{"compound": "Cd₂Ge₂AsP₃", "space_group": "C2, no. 5", "method": "DFT-HSE06", "magnetic moment per atom [Bohr magnetons per atom]": 0.00}
{"compound": "Cu₂ZnSiTeS₃", "space_group": "Cm, no. 8", "system": "(1 1 0)-oriented surface", "method": "HSE06, as a correction to r2SCAN+rVV10", "remark": "from the mean of two faces 1.1 eV apart; a learned potential puts a cut that couldn't be used 0.06 J/m² lower", "ionisation energy calculated with HSE06 [eV]": 5.38, "E_vac − E_C (HSE06) [eV]": 3.50}
{"compound": "Gd₂Os", "space_group": "I4/mmm, no. 139", "method": "r2SCAN+rVV10", "cell volume per atom [Å3/atom]": 25.6}
{"compound": "CaSb₂O₆", "space_group": "P4₂/mnm, no. 136", "system": "(1 0 3)-oriented surface", "method": "DFT-r2SCAN", "surface formation energy [J/m2]": 1.10}
{"compound": "AcSnO", "space_group": "P4/nmm, no. 129", "method": "DFT-r2SCAN", "E_form [eV per atom]": -2.31}
{"compound": "Ga2Te2S", "space_group": "Imm2", "system": "(110) surface", "method": "the study of adsorption in HSE06 (starting from r2SCAN+rVV10's structures)", "adsorption energy E_ads of O at the HSE06 level [eV]": 1.67, "adsorption energy E_ads of S at the HSE06 level [eV]": 0.27, "HSE06 adsorption energy of O relative to that of S [eV]": 1.404}
{"compound": "In3AsP2", "space_group": "Cc", "method": "DD-r2SCANH with spin-orbit coupling", "theoretical E_g [eV]": 1.12}
{"compound": "AlSe", "space_group": "R-3m", "method": "rev-vdW-DF2", "E_form [eV per atom]": -0.73}
{"compound": "MnIr2", "space_group": "Immm", "method": "DFT-r2SCAN", "density ρ [g/cc]": 17.60, "E_hull (compound itself excluded from the hull) [meV/atom]": 95, "atomization energy per atom [eV per atom]": 6.04, "DOS at the Fermi level [per eV per atom]": 0.85}
{"compound": "IrP₂", "space_group": "P2₁/c, no. 14", "method": "DFT-HSE06", "theoretical direct gap E_g^dir [eV]": 2.15, "theoretical E_g^SOC [eV]": 1.19, "measured": "optical gap 1.1 eV (300 K, direct)"}
{"compound": "Li2CdGeS4", "space_group": "Pmn21", "method": "DFT-HSE06", "minimum anti-site pair energy [eV]": 0.30}
{"compound": "Cs₂Cu₃NiF₁₀", "space_group": "C2/m, no. 12", "method": "r2SCAN+U", "theoretical E_g [eV]": 2.50}
{"compound": "MgPt15", "space_group": "Im-3m", "system": "no spin", "method": "DFT-r2SCAN", "density ρ [g/cc]": 20.07, "atomization energy per atom [eV per atom]": 5.56, "DOS at the Fermi level [per eV per atom]": 1.576}
{"compound": "Li₂Ti₃O₇", "space_group": "P2₁/m, no. 11", "method": "DFT-r2SCAN", "density ρ [g/cc]": 3.43, "E_hull (compound itself excluded from the hull) [meV/atom]": 20, "atomization energy per atom [eV per atom]": 6.17}
{"compound": "Cr3S4-type FeTi₂S₄", "space_group": "C2/m, no. 12", "method": "DFT-r2SCAN", "remark": "with most of the surface rearranged", "particle elongation (Gibbs–Wulff construction)": 1.08, "flatness of the Wulff polyhedron": 1.162, "surface area fraction of the dominant form on the equilibrium crystal shape [%]": 54, "mean surface energy of the equilibrium morphology [J/m2]": 0.52, "E_f of a 5 nm nanoparticle [eV per atom]": -1.251, "sphericity (Wulff construction)": 0.84}
{"compound": "PtPS", "space_group": "Pbcn, no. 60", "method": "QSGW with the vertex", "E_g (QSGW with vertex corrections) [eV]": 2.53, "E_g^dir (QSGW + vertex) [eV]": 2.65}
{"compound": "1T-SnSe₂", "method": "r2SCAN+rVV10", "bulk modulus B_0 [GPa]": 33}
{"compound": "ScZrTe₄", "space_group": "P2/m, no. 10", "method": "r2SCAN+D4", "E_form [eV per atom]": -1.08}
{"compound": "BiAlO3", "space_group": "Pcca", "method": "the study of doping limits (r2SCAN+rVV10, against HSE06's band edges)", "p-type dopability limit above the valence band edge [eV]": 1.00}
{"compound": "Ga7AlBi8", "space_group": "F-43m", "method": "r2SCAN+rVV10", "shear elastic modulus [GPa]": 24, "tensile modulus [GPa]": 62}
{"compound": "Sr₃In₁₁", "space_group": "Immm, no. 71", "method": "r2SCAN+rVV10", "shear elastic modulus [GPa]": 14, "tensile modulus [GPa]": 38}
{"compound": "arsenolite (As₄O₆)", "system": "Ge incorporated on the As sublattice (Ge_{As})", "method": "the study of a defect (r2SCAN+rVV10, against HSE06's band edges)", "formation energy of the defect with the Fermi level at mid-gap, under growth conditions that favour it [eV]": 1.98}
{"compound": "Ta₄Al₂C", "space_group": "Fd3̄m, no. 227", "system": "(1 1 1)-oriented surface", "method": "DFT-r2SCAN", "ΔE_H* (r2SCAN) [eV]": -1.291}
{"compound": "V₃SiC", "space_group": "Cmcm, no. 63", "method": "DFT-r2SCAN", "E_form [eV per atom]": -0.63}